Relaxed structures from a DFT study of an N vacancy near the interface of SiO2 on the polar faces of Al0.25Ga0.75N

They can include metastable forms and reference structures, such as a clean host or a free molecule. Learned potentials proposed many of the starting structures, and made any amorphous part.

A reaction's end (Al20Ga59H7N74O73Si33, charge +2), relaxed in r2SCAN:
266
Lattice="11.4786 0 0 -0.4415 11.4701 0 0.8757 -0.6175 24.9292" pbc="T T T"
N 8.5 7.168 0.492
N 2.305 8.83 0.465
N 4.629 11.057 0.601
N 9.412 4.149 0.703
N 3.297 5.708 0.747
N 0.165 6.44 0.722
N 5.425 7.926 0.701
N 6.245 4.886 0.77
N 1.891 0.41 0.887
N 10.384 1.125 0.948
N 7.23 1.899 0.891
N 1.045 3.388 0.877
N 10.763 9.558 0.861
N 7.792 10.316 0.855
N 4.141 2.691 0.98
Ga 8.038 5.401 1.249
Ga 10.296 7.707 1.23
Ga 4.099 9.294 1.216
Ga 6.8 0.074 1.346
Ga 3.754 0.842 1.312
Ga 11.162 4.695 1.345
Ga 1.924 7.028 1.272
Ga 7.226 8.507 1.303
Al 1.061 10.061 1.287
Ga 9.025 2.385 1.408
Ga 2.796 3.969 1.448
Al 5.024 6.17 1.383
Al 9.492 10.848 1.44
Al 0.604 1.648 1.469
Ga 5.917 3.165 1.519
N 10.284 7.723 3.224
N 4.114 9.228 3.241
N 1.112 9.989 3.222
N 6.783 0.084 3.314
N 3.738 0.857 3.313
N 0.643 1.64 3.346
N 11.181 4.69 3.303
N 8.047 5.451 3.251
N 5.012 6.222 3.292
N 1.98 7.013 3.275
N 7.168 8.484 3.266
N 9.453 10.794 3.324
N 8.99 2.404 3.364
N 5.914 3.203 3.45
N 2.822 3.991 3.401
Ga 1.967 0.327 3.886
Ga 10.338 1.12 3.929
Ga 9.4 4.214 3.921
Al 6.331 4.988 3.911
Al 3.272 5.755 3.91
Ga 0.171 6.485 3.873
Ga 8.525 7.225 3.888
Al 5.434 7.99 3.864
Al 2.39 8.76 3.885
Ga 10.791 9.501 3.86
Ga 7.671 10.27 3.912
Ga 4.583 11.019 3.913
Ga 7.229 1.865 3.957
Ga 4.13 2.644 3.965
Ga 1.035 3.435 3.95
N 6.34 4.998 5.815
N 3.242 5.768 5.83
N 5.424 8.03 5.791
N 2.41 8.744 5.828
N 10.788 9.521 5.822
N 1.968 0.347 5.87
N 10.345 1.113 5.879
N 7.218 1.836 5.905
N 1.001 3.448 5.898
N 9.451 4.222 5.883
N 0.194 6.458 5.867
N 8.535 7.258 5.855
N 7.633 10.316 5.888
N 4.61 11.01 5.912
N 4.13 2.648 5.973
Ga 9.008 2.402 6.44
Ga 5.96 3.208 6.436
Ga 2.771 3.987 6.436
Al 1.929 6.992 6.424
Al 4.147 9.249 6.446
Ga 9.443 10.783 6.444
Al 6.781 0.093 6.479
Ga 3.724 0.819 6.526
Ga 0.634 1.629 6.475
Al 11.188 4.707 6.452
Ga 8.097 5.481 6.508
Ga 5.021 6.256 6.5
Ga 10.312 7.753 6.454
Ga 7.186 8.513 6.491
Ga 1.063 10.029 6.455
N 1.929 6.968 8.344
N 6.747 0.128 8.394
N 0.695 1.59 8.443
N 9.011 2.388 8.37
N 5.935 3.263 8.394
N 2.8 3.949 8.409
N 11.196 4.674 8.351
N 10.283 7.786 8.414
N 4.176 9.221 8.373
N 1.072 10.095 8.44
N 9.447 10.775 8.393
N 8.05 5.464 8.474
N 5.057 6.247 8.527
N 7.134 8.49 8.469
Al 4.179 2.806 8.759
Ga 0.111 6.476 8.943
Ga 2.38 8.761 8.933
Ga 10.321 1.1 8.978
Ga 7.256 1.925 9.009
Ga 1.031 3.409 9.05
Ga 9.422 4.176 9.001
Ga 3.266 5.719 9.046
Ga 7.668 10.283 9.003
Ga 4.552 11.017 9.005
Al 1.901 0.33 9.099
Al 6.348 4.973 9.131
Ga 8.523 7.258 9.104
Ga 10.771 9.539 9.098
Al 5.435 8.008 9.162
H 5.126 1.757 10.22
N 4.381 2.392 10.536
N 10.324 1.119 10.881
N 9.417 4.1 10.914
N 0.132 6.503 10.873
N 2.361 8.697 10.872
N 7.709 10.288 10.921
N 2.012 0.404 11.025
N 7.288 1.912 10.979
N 0.981 3.329 11.014
N 8.532 7.255 11.05
N 4.537 11 11.013
N 6.311 4.929 11.113
N 3.166 5.725 11.073
N 10.838 9.593 11.103
Al 1.841 6.989 11.206
N 5.341 8.064 11.157
Ga 6.82 0.097 11.512
Ga 11.131 4.709 11.516
Ga 3.799 0.927 11.648
Al 0.547 1.541 11.589
Al 9.049 2.364 11.561
Ga 1.182 10.049 11.645
Ga 9.438 10.838 11.575
Ga 5.915 3.105 11.652
Ga 8.176 5.426 11.663
Ga 7.219 8.545 11.697
Al 3.95 9.318 11.667
Ga 2.505 4.096 11.834
Ga 4.983 6.221 11.831
Ga 10.315 7.76 11.766
O 5.007 1.975 12.992
H 3.126 3.46 13.052
O 2.641 9.82 13.105
O 11.728 0.927 13.193
O 9.341 2.131 13.248
O 6.939 -0.037 13.286
O 11.497 5.1 13.255
O 8.815 5.274 13.334
H 10.541 7.849 13.278
O 7.498 8.929 13.461
O 4.98 5.969 13.633
O 9.079 11.036 13.727
Si 10.306 1.07 13.978
Si 7.481 10.423 14.052
Si 10.178 5.228 14.194
O 3.265 7.695 14.474
Si 5.186 2.273 14.635
O 6.394 3.385 14.688
Si 2.994 9.276 14.669
Si 4.095 6.355 14.934
O 4.402 10.018 14.871
O 3.715 2.758 15.085
O 10.192 3.97 15.19
O 2.926 5.235 15.166
O 10.171 6.532 15.178
O 5.553 1.002 15.531
O 10.63 1.432 15.51
O 6.897 10.498 15.566
O 1.157 3.204 15.692
Si 2.671 3.765 15.818
O 7.777 5.595 15.799
O 1.912 9.505 15.831
Si 5.34 10.904 15.857
Si 11.069 2.929 16.03
Si 7.128 4.091 15.993
O 4.965 6.609 16.308
Si 8.975 6.658 16.254
O 8.669 8.257 16.468
O 10.948 9.643 16.632
O 8.124 3.023 16.683
O 5.897 4.305 17.027
Si 0.982 9.37 17.181
Si 9.494 9.38 17.327
O 4.816 10.558 17.329
O 3.009 3.817 17.364
O 10.595 3.061 17.576
Si 5.563 5.779 17.62
O 8.634 10.733 17.587
O 9.457 6.151 17.712
O 1.079 7.907 17.911
Si 9.026 2.963 18.049
O 1.458 10.512 18.246
O 6.909 6.291 18.411
O 4.399 5.628 18.717
O 8.825 1.577 18.822
Si 3.138 4.606 18.753
O 9.878 8.892 18.827
Si 8.466 0.014 18.916
Si 8.404 5.776 18.89
Si 4.911 10.984 18.897
O 8.519 4.16 19.03
O 1.826 5.521 18.976
O 6.895 -0.137 19.104
O 4.497 0.876 19.125
Si 1.371 7.044 19.285
Si 1.69 -0.39 19.772
O 3.4 3.413 19.791
O 4.437 9.7 19.782
O 2.103 1.161 19.969
O 2.588 7.792 20.036
Si 3.587 1.837 20.085
Si 9.947 9.825 20.167
O 8.657 10.779 20.231
O 11.191 10.845 20.173
O 8.876 6.488 20.255
O 11.552 6.866 20.257
Si 3.263 9.088 20.726
O 2.147 10.255 20.831
Si 10.159 7.109 21.037
O 10.015 8.703 21.308
O 4.335 1.889 21.514
O 5.794 -0.257 22.079
O 3.649 8.649 22.25
O 10.081 6.439 22.543
Si 5.254 1.157 22.599
O 6.149 8.631 23.175
O 5.352 4.169 23.26
O 11.484 4.274 23.299
O 1.554 7.31 23.262
O 6.455 1.925 23.385
O 10.202 1.905 23.407
O 8.786 4.101 23.411
O 2.755 4.686 23.369
O 7.395 6.242 23.409
O 1.563 0.879 23.523
Ga 6.029 10.373 23.516
O 8.214 -0.567 23.587
O 4.678 6.598 23.562
O 8.739 8.319 23.581
Si 2.707 8.372 23.558
O 10.353 10.337 23.635
Ga 7.025 3.704 23.735
Ga 1.196 5.567 23.685
Si 8.956 6.729 23.673
O 2.018 9.857 23.697
O 4.149 0.645 23.756
Si 10.217 3.453 23.809
Si 6.15 7.228 23.847
Ga 11.295 0.583 23.883
Si 4.206 5.063 23.866
Si 2.733 -0.059 24.049
Si 8.877 9.847 24.005
H 8.063 1.261 24.793
H 1.957 2.76 24.78
H 11.586 9.036 24.768
H 5.111 2.121 24.894

A reaction's end (Al20Ga59H7N74O73Si33, charge +2), relaxed in r2SCAN:
266
Lattice="11.4786 0 0 -0.4415 11.4701 0 0.8757 -0.6175 24.9292" pbc="T T T"
N 8.494 7.161 0.491
N 2.301 8.823 0.453
N 4.625 11.05 0.589
N 9.404 4.145 0.696
N 3.294 5.706 0.733
N 0.16 6.435 0.709
N 5.421 7.92 0.689
N 6.24 4.882 0.759
N 1.883 0.406 0.882
N 10.377 1.121 0.947
N 7.224 1.894 0.88
N 1.037 3.383 0.867
N 10.755 9.549 0.851
N 7.785 10.31 0.852
N 4.136 2.687 0.965
Ga 8.031 5.396 1.246
Ga 10.29 7.698 1.222
Ga 4.095 9.286 1.201
Ga 6.795 0.07 1.335
Ga 3.751 0.837 1.29
Ga 11.154 4.692 1.331
Ga 1.919 7.022 1.259
Ga 7.22 8.5 1.295
Al 1.054 10.053 1.266
Ga 9.014 2.382 1.398
Ga 2.791 3.966 1.427
Al 5.021 6.165 1.373
Al 9.487 10.84 1.429
Al 0.597 1.644 1.462
Ga 5.911 3.162 1.504
N 8.04 5.445 3.249
N 10.279 7.716 3.216
N 4.111 9.219 3.226
N 1.106 9.975 3.203
N 6.78 0.082 3.305
N 3.735 0.849 3.295
N 0.633 1.634 3.345
N 11.174 4.687 3.29
N 5.011 6.215 3.284
N 1.976 7.006 3.263
N 7.164 8.477 3.259
N 9.448 10.783 3.315
N 8.975 2.402 3.358
N 5.907 3.2 3.433
N 2.817 3.989 3.379
Ga 1.965 0.309 3.849
Ga 10.789 9.491 3.85
Ga 10.315 1.113 3.899
Ga 4.124 2.643 3.939
Ga 1.034 3.442 3.929
Ga 9.395 4.211 3.913
Al 6.324 4.978 3.912
Al 3.269 5.749 3.898
Ga 0.168 6.48 3.864
Ga 8.521 7.219 3.884
Al 5.43 7.983 3.857
Al 2.388 8.752 3.873
Ga 7.663 10.262 3.901
Ga 4.583 11.007 3.89
Ga 7.212 1.865 3.954
N 1.96 0.329 5.84
N 6.334 4.98 5.819
N 3.242 5.76 5.814
N 5.422 8.028 5.782
N 2.411 8.739 5.815
N 10.788 9.513 5.815
N 10.308 1.103 5.868
N 7.196 1.839 5.907
N 4.117 2.638 5.934
N 0.999 3.443 5.882
N 9.45 4.217 5.877
N 0.193 6.451 5.856
N 8.534 7.251 5.851
N 7.628 10.309 5.878
N 4.613 10.999 5.891
Ga 0.597 1.61 6.34
Ga 3.732 0.813 6.443
Ga 8.98 2.411 6.426
Ga 2.782 3.982 6.436
Al 11.188 4.704 6.447
Al 1.931 6.985 6.413
Al 4.146 9.243 6.448
Ga 9.435 10.762 6.423
Al 6.778 0.089 6.476
Ga 5.921 3.199 6.463
Ga 8.091 5.474 6.507
Ga 5.022 6.254 6.496
Ga 10.314 7.743 6.455
Ga 7.183 8.504 6.486
Ga 1.065 10.013 6.453
H 1.885 1.948 7.969
N 11.193 4.683 8.345
N 1.936 6.963 8.321
N 6.747 0.126 8.384
N 0.979 1.637 8.361
N 8.983 2.407 8.362
N 5.905 3.264 8.432
N 2.816 3.953 8.395
N 10.29 7.786 8.415
N 4.179 9.237 8.371
N 1.078 10.067 8.438
N 9.455 10.762 8.376
N 8.058 5.461 8.47
N 5.077 6.263 8.506
N 7.144 8.487 8.463
Ga 2.397 8.735 8.947
Ga 10.107 1.049 9.021
Ga 7.197 1.923 9.03
Al 4.189 2.86 8.973
Ga 9.428 4.193 9.028
Ga 3.291 5.739 9.046
Ga 0.13 6.489 8.96
Ga 7.645 10.269 9.009
Ga 4.521 11.068 9.002
Ga 1.036 3.511 9.117
Al 6.355 4.994 9.145
Ga 8.533 7.255 9.112
Ga 10.785 9.527 9.119
Al 1.983 0.234 9.167
Al 5.438 8.024 9.162
N 4.104 2.715 10.766
N 10.343 1.131 10.86
N 9.45 4.115 10.932
N 0.168 6.498 10.883
N 2.377 8.681 10.883
N 7.728 10.305 10.92
N 2.037 0.386 11.042
N 7.277 1.926 10.975
N 1.005 3.324 11.02
N 3.215 5.724 11.03
N 4.544 11.037 11.001
N 6.33 4.94 11.101
N 8.553 7.256 11.052
N 5.36 8.09 11.149
N 10.857 9.595 11.112
Al 1.885 6.953 11.252
Ga 6.819 0.114 11.512
Ga 3.86 1.016 11.588
Al 0.581 1.547 11.581
Al 9.04 2.394 11.567
Ga 5.85 3.095 11.601
Ga 11.197 4.695 11.563
Ga 9.458 10.829 11.611
Ga 2.77 3.907 11.679
Ga 8.176 5.425 11.675
Ga 7.234 8.548 11.694
Al 3.963 9.342 11.665
Ga 1.208 10.037 11.683
Ga 4.991 6.227 11.822
Ga 10.342 7.745 11.774
O 5.049 1.961 13.018
O 2.644 9.803 13.117
O 11.719 0.901 13.164
O 9.347 2.118 13.237
H 2.861 3.739 13.184
O 6.944 -0.066 13.279
O 11.426 5.163 13.286
H 10.551 7.867 13.286
O 8.734 5.253 13.369
O 7.53 8.914 13.457
O 4.992 6.013 13.631
O 9.089 11.03 13.716
Si 10.316 1.067 13.975
Si 7.487 10.405 14.05
Si 10.109 5.24 14.213
O 3.264 7.698 14.523
Si 5.194 2.272 14.65
O 6.387 3.399 14.728
Si 2.994 9.278 14.689
O 4.397 10.031 14.887
Si 4.121 6.364 14.951
O 3.722 2.732 15.125
O 10.159 3.975 15.203
O 2.974 5.238 15.222
O 10.111 6.55 15.188
O 5.592 1.006 15.547
O 10.645 1.443 15.499
O 6.908 10.481 15.563
O 1.151 3.231 15.678
Si 2.68 3.758 15.827
O 1.897 9.524 15.836
O 7.753 5.596 15.853
Si 5.354 10.908 15.863
Si 11.068 2.948 16.025
Si 7.113 4.086 16.035
O 5.007 6.621 16.317
Si 8.942 6.671 16.288
O 8.637 8.27 16.506
O 10.927 9.649 16.641
O 8.117 3.02 16.719
O 5.888 4.297 17.078
Si 0.965 9.38 17.184
Si 9.477 9.39 17.349
O 4.847 10.559 17.342
O 2.972 3.789 17.388
O 10.601 3.064 17.577
Si 5.562 5.784 17.641
O 8.618 10.745 17.613
O 9.449 6.171 17.74
O 1.068 7.916 17.913
Si 9.039 2.969 18.069
O 1.434 10.522 18.254
O 6.9 6.287 18.456
O 4.372 5.645 18.711
Si 3.122 4.608 18.755
O 9.877 8.907 18.846
Si 5.356 -0.469 18.904
Si 8.464 0.032 18.945
O 8.853 1.587 18.857
Si 8.402 5.78 18.918
O 1.812 5.527 18.985
O 6.89 -0.093 19.137
O 4.481 0.883 19.12
O 8.54 4.166 19.056
Si 1.366 7.053 19.284
Si 1.681 -0.377 19.778
O 3.4 3.429 19.809
O 4.44 9.714 19.786
O 2.092 1.176 19.972
O 2.584 7.806 20.031
Si 3.578 1.849 20.083
Si 9.944 9.836 20.187
O 11.186 10.859 20.2
O 8.874 6.496 20.282
O 11.553 6.881 20.266
O 8.649 10.783 20.257
Si 3.26 9.101 20.721
O 2.147 10.27 20.832
Si 10.163 7.119 21.048
O 10.017 8.711 21.327
O 4.327 1.886 21.514
O 5.794 -0.258 22.071
O 3.645 8.66 22.247
Si 5.249 1.152 22.593
O 10.095 6.442 22.556
O 5.349 4.166 23.247
O 1.552 7.303 23.249
O 6.15 8.625 23.161
O 11.485 4.258 23.295
O 6.447 1.921 23.385
O 10.189 1.896 23.407
O 8.783 4.098 23.399
O 2.751 4.683 23.36
O 7.395 6.235 23.401
O 1.556 0.876 23.519
O 4.676 6.595 23.547
Si 2.701 8.368 23.547
Ga 6.026 10.365 23.502
O 8.211 -0.572 23.582
O 8.731 8.311 23.584
O 10.35 10.33 23.642
O 4.144 0.629 23.749
Ga 7.022 3.702 23.722
Ga 1.189 5.562 23.669
Si 8.954 6.722 23.671
O 2.001 9.848 23.701
Si 10.211 3.446 23.801
Si 6.149 7.222 23.834
Ga 11.288 0.578 23.877
Si 4.203 5.061 23.851
Si 2.724 -0.066 24.041
Si 8.87 9.84 24.002
H 8.058 1.256 24.782
H 1.945 2.751 24.769
H 11.574 9.026 24.759
H 5.112 2.119 24.879

A reaction's end (Al20Ga59H7N74O73Si33, charge +2), relaxed in r2SCAN:
266
Lattice="11.4786 0 0 -0.4415 11.4701 0 0.8757 -0.6175 24.9292" pbc="T T T"
N 8.497 7.159 0.49
N 2.304 8.823 0.457
N 4.63 11.051 0.59
N 9.409 4.143 0.695
N 3.299 5.703 0.733
N 0.164 6.432 0.71
N 5.425 7.919 0.691
N 6.245 4.88 0.759
N 1.888 0.405 0.881
N 10.38 1.122 0.939
N 7.23 1.893 0.881
N 1.042 3.384 0.861
N 10.759 9.55 0.857
N 7.788 10.31 0.852
N 4.141 2.687 0.966
Ga 8.036 5.393 1.247
Ga 10.293 7.696 1.217
Ga 4.101 9.287 1.2
Ga 6.798 0.07 1.34
Ga 3.754 0.837 1.291
Ga 11.159 4.688 1.335
Ga 1.924 7.018 1.257
Ga 7.225 8.5 1.296
Al 1.059 10.055 1.27
Ga 9.021 2.38 1.403
Ga 2.793 3.964 1.431
Al 5.025 6.163 1.374
Al 9.488 10.846 1.428
Al 0.599 1.647 1.454
Ga 5.917 3.16 1.505
N 10.281 7.71 3.213
N 4.119 9.219 3.227
N 1.109 9.979 3.216
N 6.783 0.081 3.31
N 3.74 0.849 3.295
N 0.637 1.639 3.332
N 11.18 4.682 3.293
N 8.045 5.441 3.25
N 5.016 6.213 3.285
N 1.981 7.002 3.26
N 7.17 8.477 3.261
N 9.449 10.792 3.314
N 8.985 2.398 3.36
N 5.916 3.198 3.432
N 2.82 3.985 3.381
Ga 10.777 9.489 3.827
Ga 1.964 0.331 3.85
Ga 10.334 1.119 3.922
Ga 4.132 2.644 3.939
Ga 1.038 3.432 3.944
Ga 9.401 4.205 3.918
Al 6.33 4.974 3.914
Al 3.274 5.743 3.901
Ga 0.173 6.474 3.86
Ga 8.522 7.214 3.883
Al 5.437 7.981 3.856
Al 2.399 8.745 3.857
Ga 7.668 10.265 3.904
Ga 4.585 11.01 3.896
Ga 7.223 1.865 3.96
N 1.962 0.34 5.845
N 6.338 4.977 5.821
N 3.247 5.754 5.816
N 5.429 8.024 5.784
N 2.417 8.732 5.805
N 10.763 9.505 5.804
N 10.341 1.11 5.875
N 7.208 1.836 5.91
N 4.129 2.641 5.928
N 1.006 3.441 5.891
N 9.455 4.213 5.879
N 0.197 6.451 5.854
N 8.537 7.246 5.854
N 7.633 10.31 5.883
N 4.611 11.001 5.901
Ga 1.04 10.003 6.31
Ga 8.999 2.4 6.449
Ga 2.785 3.968 6.445
Al 1.936 6.975 6.408
Ga 10.314 7.731 6.443
Al 4.158 9.239 6.442
Ga 9.436 10.785 6.432
Al 6.782 0.09 6.477
Ga 3.733 0.834 6.456
Ga 0.63 1.626 6.47
Ga 5.932 3.193 6.47
Al 11.193 4.699 6.451
Ga 8.096 5.464 6.507
Ga 5.024 6.246 6.499
Ga 7.191 8.505 6.489
H 2.189 10.528 8
N 11.197 4.681 8.346
N 1.94 6.949 8.318
N 6.756 0.123 8.386
N 0.675 1.6 8.434
N 8.996 2.389 8.379
N 5.904 3.248 8.436
N 2.814 3.932 8.393
N 10.312 7.782 8.411
N 4.189 9.232 8.376
N 1.29 10.168 8.383
N 9.463 10.782 8.386
N 8.059 5.454 8.471
N 5.074 6.255 8.51
N 7.157 8.49 8.467
Ga 10.311 1.119 8.998
Ga 7.231 1.919 9.032
Al 4.178 2.819 8.954
Ga 9.433 4.172 9.024
Ga 0.142 6.464 8.966
Ga 2.449 8.657 8.998
Ga 7.657 10.289 9.012
Ga 4.554 11.06 9.022
Ga 1.034 3.424 9.059
Al 6.351 4.977 9.141
Ga 3.289 5.704 9.054
Ga 8.523 7.237 9.111
Al 1.877 0.441 9.203
Al 5.455 8.013 9.165
Ga 10.627 9.498 9.167
N 4.102 2.71 10.757
N 10.321 1.129 10.897
N 9.446 4.108 10.934
N 0.167 6.5 10.886
N 2.374 8.668 10.908
N 7.724 10.297 10.924
N 7.269 1.921 10.982
N 1.002 3.321 11.001
N 3.212 5.719 11.036
N 8.561 7.255 11.05
N 4.534 11.035 11.007
N 2.018 0.419 11.069
N 6.33 4.937 11.099
N 10.864 9.608 11.091
N 5.361 8.087 11.153
Al 1.88 6.935 11.294
Ga 6.817 0.114 11.516
Ga 11.198 4.683 11.546
Ga 3.858 1.025 11.602
Al 0.547 1.571 11.623
Al 9.033 2.381 11.574
Ga 5.844 3.091 11.589
Ga 9.441 10.86 11.613
Ga 2.759 3.892 11.665
Ga 8.177 5.415 11.671
Ga 7.238 8.545 11.7
Al 3.97 9.34 11.681
Ga 1.22 10.058 11.667
Ga 4.991 6.218 11.822
Ga 10.345 7.733 11.777
O 5.04 1.957 13.018
O 2.642 9.819 13.116
O 11.708 0.928 13.209
H 2.856 3.725 13.172
O 6.924 -0.091 13.281
O 9.317 2.128 13.259
O 11.422 5.178 13.27
H 10.565 7.92 13.281
O 8.733 5.274 13.367
O 7.538 8.905 13.463
O 4.987 6.012 13.632
O 9.077 11.036 13.726
Si 10.29 1.082 13.996
Si 7.483 10.396 14.056
Si 10.11 5.25 14.206
O 3.247 7.697 14.497
Si 5.187 2.273 14.649
O 6.38 3.399 14.725
Si 2.988 9.279 14.686
Si 4.108 6.365 14.944
O 4.397 10.018 14.886
O 3.717 2.736 15.126
O 10.164 3.988 15.197
O 2.961 5.24 15.217
O 10.112 6.56 15.182
O 5.582 1.002 15.542
O 10.613 1.454 15.524
O 6.902 10.477 15.568
O 1.144 3.228 15.684
Si 2.672 3.761 15.826
O 7.747 5.608 15.843
O 1.898 9.523 15.838
Si 5.348 10.905 15.862
Si 11.059 2.958 16.032
Si 7.106 4.098 16.026
O 4.987 6.633 16.313
Si 8.939 6.679 16.28
O 8.638 8.279 16.501
O 10.93 9.652 16.638
O 8.111 3.036 16.715
O 5.879 4.312 17.066
Si 0.965 9.381 17.186
Si 9.479 9.398 17.345
O 4.833 10.559 17.338
O 2.969 3.799 17.386
O 10.592 3.089 17.583
Si 5.552 5.796 17.634
O 8.624 10.755 17.607
O 9.44 6.176 17.734
O 1.067 7.916 17.912
Si 9.028 2.983 18.068
O 1.435 10.521 18.257
O 6.891 6.301 18.446
O 4.367 5.651 18.71
O 8.842 1.597 18.849
Si 3.12 4.612 18.756
O 9.877 8.915 18.843
Si 5.354 -0.469 18.901
Si 8.463 0.039 18.937
Si 8.391 5.791 18.912
O 1.809 5.529 18.991
O 6.89 -0.097 19.123
O 4.483 0.886 19.121
O 8.522 4.177 19.055
Si 1.363 7.056 19.285
Si 1.682 -0.375 19.781
O 3.402 3.431 19.807
O 4.44 9.715 19.786
O 2.094 1.178 19.973
O 2.58 7.81 20.032
Si 3.58 1.851 20.083
Si 9.941 9.844 20.185
O 11.188 10.862 20.204
O 8.866 6.507 20.275
O 11.546 6.888 20.264
O 8.65 10.795 20.251
Si 3.261 9.102 20.721
O 2.15 10.273 20.836
Si 10.156 7.125 21.044
O 10.007 8.717 21.324
O 4.331 1.888 21.513
O 5.797 -0.258 22.071
O 3.647 8.657 22.246
O 10.091 6.443 22.549
Si 5.252 1.153 22.592
O 5.353 4.166 23.245
O 6.149 8.626 23.166
O 11.486 4.262 23.292
O 1.556 7.302 23.252
O 6.451 1.92 23.384
O 10.194 1.897 23.399
O 8.787 4.099 23.4
O 2.755 4.681 23.358
O 7.395 6.234 23.4
O 1.559 0.873 23.515
O 4.678 6.594 23.548
Si 2.704 8.367 23.547
Ga 6.031 10.368 23.502
O 8.216 -0.573 23.578
O 8.731 8.309 23.587
O 10.354 10.327 23.642
O 4.147 0.63 23.748
Ga 7.025 3.701 23.722
Ga 1.194 5.56 23.67
Si 8.955 6.72 23.67
O 2.005 9.847 23.7
Si 10.215 3.446 23.8
Si 6.151 7.221 23.835
Ga 11.289 0.577 23.873
Si 4.207 5.058 23.851
Si 2.728 -0.067 24.039
Si 8.874 9.838 24.002
H 8.066 1.253 24.783
H 1.951 2.758 24.764
H 11.58 9.03 24.764
H 5.116 2.119 24.88
